{"formula": "the 180° domain wall on (10-10) in wurtzite Ga0.917In0.083N", "case": "the zigzag inversion boundary IDB*, one random arrangement of 216 sites", "xc": "LDA on r2SCAN+rVV10 geometries", "remark": "not checked against measurements", "wall energy [mJ/m²]": 324, "mean barrier for uniform one-step translation of the domain wall without kinks or nuclei [mJ/m²]": 582}
{"formula": "180° polarization domain wall on (10-10) in wurtzite-structure Ga0.954B0.046N", "case": "zigzag inversion domain boundary (IDB*), single random configuration of 216 sites", "xc": "HSE06 on r2SCAN+rVV10 geometries", "remark": "not checked against measurements", "wall energy [mJ/m²]": 301, "mean barrier for uniform one-step translation of the domain wall without kinks or nuclei [mJ/m²]": 559}
{"formula": "180° polarization domain wall on (11-20) in wurtzite-structure InN", "case": "armchair polarity-inversion boundary at +4% biaxial strain across the c axis", "xc": "PBEsol", "remark": "not checked against measurements; one structure has almost no gap", "wall energy [mJ/m²]": 180.9, "barrier to domain-wall propagation by one step, whole wall moving together [mJ/m²]": 122.1}
{"formula": "180° domain wall on the (100) plane of Pca2_1 HfO2", "case": "with the tetragonal pattern reversed and the polar layers in register", "xc": "HSE06 on r2SCAN+rVV10 geometries", "remark": "not checked against measurements", "wall energy [mJ/m²]": 323.6, "wall-migration barrier for the entire wall advancing one step, each O staying in its own cation tetrahedron [mJ/m²]": 931.7}
{"formula": "180° domain wall on the (110) plane of Pca2_1 Hf0.5Zr0.5O2", "case": "with the tetragonal pattern reversed and the polar layers in register, cations ordered in planes that alternate along b", "xc": "HSE06 on r2SCAN+rVV10 geometries", "remark": "not checked against measurements", "wall energy [mJ/m²]": 201.1, "E_b for moving the whole wall by one step via oxygen crossing the cation plane [mJ/m²]": 56.9}
{"formula": "the 180° domain wall on (11-20) in wurtzite Al0.583Mg0.208Hf0.208N", "case": "the armchair inversion boundary, one random arrangement of 240 sites", "xc": "PBEsol on r2SCAN+rVV10 geometries", "remark": "not checked against measurements", "wall energy [mJ/m²]": 218, "mean barrier for uniform one-step translation of the domain wall without kinks or nuclei [mJ/m²]": 147}
{"formula": "180° domain wall on the (100) plane of Pca2_1 ZrO2", "case": "at -3% equibiaxial strain across the polar axis, tetragonal pattern retained and polar layers in register", "xc": "HSE06 on r2SCAN+rVV10 geometries", "remark": "not checked against measurements", "wall energy [mJ/m²]": 228.6, "wall-migration barrier for the entire wall advancing one step, each O staying in its own cation tetrahedron [mJ/m²]": 43.9}
{"formula": "the 180° domain wall on (31-40) in wurtzite GaN", "case": "an IDB* with a kink every 3½ cells, whose step moves those kinks, at +5% biaxial strain across the polar axis", "xc": "r2SCAN", "remark": "not checked against measurements", "wall energy [mJ/m²]": 263.2, "barrier to domain-wall propagation by one step, whole wall moving together [mJ/m²]": 109.6, "change in polarization across the domain wall [μC cm⁻²]": 234.5}